Calculated properties

Crystal	Space group	Case	Functional	Remark	Highest phonon wavenumber at q = 0 (without LO–TO splitting) [cm⁻¹]
Be2Cd3Se5	R3m	on the lattice of Be2Zn3Se5	MACE-MPA-0 (machine-learned potential)	without LO-TO splitting	591
Ag3Pt4Zn	I4/mmm	-	PET-OMAD-S (machine-learned potential)	without LO-TO splitting	207
ordered AuBr0.5I0.5	P4_2cm	-	r2SCAN+D3(BJ)	without LO-TO splitting	225
Hf3ZrO8	C2/m	-	HSE06 hybrid DFT	without LO-TO splitting	799
Mn2FePb	F-43m	-	HSE03	not the ground state; without LO-TO splitting	165
SnGeSi6	Cm	-	DFT (PBEsol)	without LO-TO splitting	472
NaZnTeH	R-3m	-	PET-OMat-S+D3(BJ) (machine-learned potential)	without LO-TO splitting	1651
Li7O2Cl3	I4/mmm	-	r2SCAN meta-GGA	without LO-TO splitting	610